First-principles data

- low-density amorphous InGaZnO4 (4.75 g/cm³), In atom (bonded to 4 O at 2.00 to 2.08 Å), quenched, defect-free, sample ID 3: r2SCAN with semicore states (remark: such values missed their lab check, which had only other elements; a learned potential made the glass; the sign means little, as η is near 1) ¹¹⁵In nuclear quadrupole coupling constant (C_Q) -241 MHz